{"compound": "polar orthorhombic (Pca21) Hf₀.₅Zr₀.₅O₂ with Ba on 6.25% of the cation sites and compensating vacancies on 3.12% of the O sites", "system": "(111) film at +2% biaxial strain, one quasi-random Hf15Zr15Ba2O62 cell", "method": "r²SCAN", "remark": "not checked against measurements; the polar phase is strongly distorted", "theoretical energy gap (counting any defect levels) [eV]": 4.20}
{"compound": "anatase TiO2 with 5 Sn for Ti in 8 formula units", "system": "one quasi-random cell, stress-free, space group P2", "method": "DD-PBE0 on r2SCAN+rVV10 geometries", "remark": "not checked against measurements", "theoretical energy gap [eV]": 4.98}
{"compound": "nitrogen-doped polar orthorhombic ZrO₂ (space group Pca2_1), N on 3.12% of anion sites, compensating V_O on 1.56% of O sites", "system": "(001) film at +2% biaxial strain, Zr32O61N2 cell", "method": "HSE06 on r2SCAN+rVV10 geometries", "remark": "not checked against measurements", "theoretical energy gap (counting any defect levels) [eV]": 4.44}
{"compound": "cation-vacancy-compensated O-doped zinc blende Ga₀.₇₅Sc₀.₂₅N (O on 6.25% of anion sites, vacancies on 2.08% of cation sites)", "system": "stress-free, one quasi-random Ga35Sc12N45O3 cell", "method": "HSE06 on r2SCAN+rVV10 geometries", "remark": "this method missed its lab check", "theoretical energy gap (counting any defect levels) [eV]": 2.76}
{"compound": "Gd-doped monoclinic HfO₂ (P21/c) with Gd on 12.5% of cation sites and charge-compensating vacancies on 3.12% of O sites", "system": "clamped to the polar phase's (001) plane at +2% biaxial strain, in its own lowest orientation, one quasi-random Hf28Gd4O62 cell", "method": "r2SCAN+rVV10", "remark": "not checked against measurements; 4f levels left out", "theoretical energy gap (counting any defect levels) [eV]": 4.20}
{"compound": "1T-PtS₂ bilayer in the AA (AbC AbC) configuration", "system": "sites lettered from the bottom, anions in capitals", "method": "optB86b-vdW", "remark": "not checked against measurements", "theoretical energy gap [eV]": 0.87}
{"compound": "oxygen-deficient Nd-doped rutile TiO₂ (2 Ti-site Nd and 1 O vacancy in 8 f.u.)", "system": "lowest arrangement found, stress-free, space group P1", "method": "HSE06 on r2SCAN+rVV10 geometries", "remark": "not checked against measurements; the rutile cell is partly reconstructed; 4f levels left out", "theoretical energy gap [eV]": 4.28}
{"compound": "polar orthorhombic (Pca21) HfO2 with Sn on 6.25% of the cation sites", "system": "(001) film at +2% biaxial strain, one quasi-random Hf30Sn2O64 cell", "method": "LDA", "remark": "not checked against measurements", "theoretical energy gap (counting any defect levels) [eV]": 3.70}
{"compound": "t-phase HfO₂ (P42/nmc) with 6.25% Sc (cation-site basis) and 1.56% compensating O vacancies (O-site basis)", "system": "clamped to the polar phase's (001) plane at -1% biaxial strain, in its own lowest orientation, one quasi-random Hf30Sc2O63 cell", "method": "r2SCAN+rVV10", "remark": "not checked against measurements", "theoretical energy gap (counting any defect levels) [eV]": 4.61}
{"compound": "oxygen-deficient Bi-doped rutile TiO₂ (2 Ti-site Bi and 1 O vacancy in 12 f.u.)", "system": "lowest arrangement found, stress-free, space group Pm", "method": "DD-PBE0 on r2SCAN+rVV10 geometries", "remark": "not checked against measurements; the rutile cell is partly reconstructed; the rutile cell can't hold a distortion that may lower it; its symmetry isn't settled", "theoretical energy gap [eV]": 3.40}
{"compound": "tetragonal (P42/nmc) Hf0.5Zr0.5O2 with S on 3.12% of the anion sites", "system": "stress-free, one quasi-random Hf16Zr16O62S2 cell", "method": "HSE06 on r2SCAN+rVV10 geometries", "remark": "not checked against measurements; the tetragonal cell is distorted, and is tetragonal only on average", "theoretical energy gap (counting any defect levels) [eV]": 4.24}
{"compound": "polar orthorhombic (Pca21) Hf0.5Zr0.5O2 with Gd on 12.5% of the cation sites and compensating vacancies on 3.12% of the O sites", "system": "(001) film at +2% biaxial strain, one quasi-random Hf14Zr14Gd4O62 cell", "method": "HSE06 on r2SCAN+rVV10 geometries", "remark": "not checked against measurements; 4f levels left out", "theoretical energy gap (counting any defect levels) [eV]": 5.21}
{"compound": "HfO₂ in the tetragonal P42/nmc phase with 3.12% indium and 3.12% tantalum substitution on the cation sublattice", "system": "stress-free, one quasi-random Hf30InTaO64 cell", "method": "HSE06", "remark": "not checked against measurements; the tetragonal cell is distorted, and is tetragonal only on average", "theoretical energy gap (counting any defect levels) [eV]": 5.60}
{"compound": "wurtzite AlN with B on 4.17% of the cation sites", "system": "(0001) film at +2% biaxial strain, one quasi-random Al46B2N48 cell", "method": "r²SCAN", "remark": "the same calculation in HSE06 missed its lab check", "theoretical energy gap (counting any defect levels) [eV]": 4.52}
{"compound": "perovskite SrTiO3 with 1 Hf for Ti in 4 formula units", "system": "(001) film at -3% biaxial strain, space group P4", "method": "HSE06 on r2SCAN+rVV10 geometries", "remark": "not checked against measurements; for one orientation of the dopants", "theoretical energy gap [eV]": 3.76}
{"compound": "wurtzite ZnO with Mg on 50% of the cation sites", "system": "(0001) film at +2% biaxial strain, one quasi-random Zn24Mg24O48 cell", "method": "HSE06 on r2SCAN+rVV10 geometries", "remark": "this method missed its lab check", "theoretical energy gap (counting any defect levels) [eV]": 3.63}
{"compound": "vacancy-compensated Ge-doped zinc-blende AlN (Ge on 6.25% and vacancies on 2.08% of cation sites)", "system": "stress-free, one quasi-random Al44Ge3N48 cell", "method": "HSE06 on r2SCAN+rVV10 geometries", "remark": "this method missed its lab check", "theoretical energy gap (counting any defect levels) [eV]": 2.86}
{"compound": "polar orthorhombic (Pca21) Hf₀.₅Zr₀.₅O₂ with La on 6.25% of the cation sites and compensating vacancies on 1.56% of the O sites", "system": "clamped to the polar phase's (111) plane at +1% biaxial strain, in its own lowest orientation, one quasi-random Hf15Zr15La2O63 cell", "method": "HSE06 on r2SCAN+rVV10 geometries", "remark": "not checked against measurements", "theoretical energy gap (counting any defect levels) [eV]": 5.01}
{"compound": "polar orthorhombic (Pca21) Hf₀.₅Zr₀.₅O₂ with Ga on 6.25% of the cation sites and compensating vacancies on 1.56% of the O sites", "system": "clamped to the polar phase's (001) plane at -2% biaxial strain, in its own lowest orientation, one quasi-random Hf15Zr15Ga2O63 cell", "method": "HSE06 on r2SCAN+rVV10 geometries", "remark": "not checked against measurements", "theoretical energy gap (counting any defect levels) [eV]": 5.13}
{"compound": "Ca and Hf co-doped wurtzite AlN (16.7% and 16.7% of cation sites, respectively)", "system": "(0001) film at 0% biaxial strain, one quasi-random Al32Ca8Hf8N48 cell", "method": "r2SCAN+rVV10", "remark": "the same calculation in HSE06 missed its lab check", "theoretical energy gap (counting any defect levels) [eV]": 2.15}
{"compound": "ferroelectric o-phase (Pca21) of bulk Hf₀.₅Zr₀.₅O₂", "system": "ordered alloy, at -1% biaxial strain in its (001) plane", "method": "HSE06 on r2SCAN+rVV10 geometries", "remark": "not checked against measurements", "theoretical energy gap [eV]": 5.77}
{"compound": "In-doped monoclinic HfO₂ (P21/c) with In on 6.25% of cation sites and charge-compensating vacancies on 1.56% of O sites", "system": "clamped to the polar phase's (111) plane at 0% biaxial strain, in its own lowest orientation, one quasi-random Hf30In2O63 cell", "method": "HSE06 on r2SCAN+rVV10 geometries", "remark": "not checked against measurements; the monoclinic phase is strongly distorted", "theoretical energy gap (counting any defect levels) [eV]": 5.10}
{"compound": "(Gd, Ta) co-doped monoclinic ZrO₂ (P21/c) with 3.12% Gd and 3.12% Ta on the cation sites", "system": "stress-free, one quasi-random Zr30GdTaO64 cell", "method": "GGA-PBEsol", "remark": "not checked against measurements; 4f levels left out", "theoretical energy gap (counting any defect levels) [eV]": 3.51}
{"compound": "wurtzite Al0.75Sc0.25N with Y on 8.33% of the cation sites", "system": "(0001) film at 0% biaxial strain, one quasi-random Al32Sc12Y4N48 cell, uniform polarization reversal through the layered hexagonal structure", "method": "HSE06 on r2SCAN+rVV10 geometries", "theoretical energy gap (at the transition state) [eV]": 2.56}
{"compound": "180° domain wall on the (100) plane in tetragonal PbTiO₃", "system": "held at its room-temperature lattice", "method": "r2SCAN+rVV10", "remark": "not checked against measurements", "theoretical energy gap (of a single domain, on the supercell's k-mesh) [eV]": 2.03, "theoretical energy gap (with the walls, on the supercell's k-mesh) [eV]": 2.10, "valence-band edge shift with respect to the single domain [eV]": -0.05, "CBM relative to the single-domain CBM [eV]": 0.02}
{"compound": "rutile-type TiO₂–SiO₂ superlattice with (001) interfaces", "system": "1 and 1 cation planes in turn, stress-free, space group Cmmm", "method": "DD-PBE0 on r2SCAN+rVV10 geometries", "remark": "not checked against measurements", "theoretical energy gap [eV]": 2.73}
{"compound": "t-phase Hf₀.₅Zr₀.₅O₂ (P42/nmc) with 3.12% Mg (cation-site basis) and 1.56% compensating O vacancies (O-site basis)", "system": "stress-free, one quasi-random Zr16Hf15MgO63 cell", "method": "HSE06 on r2SCAN+rVV10 geometries", "remark": "not checked against measurements", "theoretical energy gap (counting any defect levels) [eV]": 5.77}
{"compound": "tetragonal (P42/nmc) Hf0.75Zr0.25O2 with uncompensated vacancies on 4.69% of the O sites", "system": "stress-free, one quasi-random Hf24Zr8O61 cell", "method": "HSE06 on r2SCAN+rVV10 geometries", "remark": "not checked against measurements", "theoretical energy gap (counting any defect levels) [eV]": 1.63}
{"compound": "Ga-substituted wurtzite Al₀.₇₅Sc₀.₂₅N (16.7% cation-site substitution)", "system": "(0001) film at -2% biaxial strain, one quasi-random Al28Sc12Ga8N48 cell, lowest unconstrained path found for polarization reversal in 48 formula units", "method": "HSE06 on r2SCAN+rVV10 geometries", "theoretical energy gap (at the transition state) [eV]": 4.46}
{"compound": "monoclinic (P21/c) HfO2 with In on 6.25% of the cation sites and Nb on 6.25% of the cation sites", "system": "stress-free, one quasi-random Hf28In2Nb2O64 cell", "method": "HSE06", "remark": "not checked against measurements", "theoretical energy gap (counting any defect levels) [eV]": 4.65}
{"compound": "polar orthorhombic (Pca21) Hf₀.₅Zr₀.₅O₂ with Y on 6.25% of the cation sites and compensating vacancies on 1.56% of the O sites", "system": "(001) film at -3% biaxial strain, one quasi-random Hf15Zr15Y2O63 cell", "method": "r²SCAN", "remark": "not checked against measurements", "theoretical energy gap (counting any defect levels) [eV]": 3.87}
{"compound": "Si-substituted Hf₀.₅Zr₀.₅O₂ in the antipolar orthorhombic Pbca structure (3.12% of cation sites) with uncompensated vacancies on 1.56% of the O sublattice", "system": "stress-free, one quasi-random Zr16Hf15SiO63 cell", "method": "HSE06 on r2SCAN+rVV10 geometries", "remark": "not checked against measurements", "theoretical energy gap (counting any defect levels) [eV]": 1.84}